{"compound": "monoclinic Ca2GeZn", "space_group": "P21/m", "method": "DFT-r2SCAN", "field gradient Vzz (Zn) [×10²¹ V/m²]": 11.2, "field gradient's asymmetry (Zn)": 0.26, "quadrupole coupling size (Zn) [MHz]": 33.1, "highest NQR line (Zn) [MHz]": 9.82, "field gradient Vzz (Ge) [×10²¹ V/m²]": -0.85, "field gradient's asymmetry (Ge)": 0.23}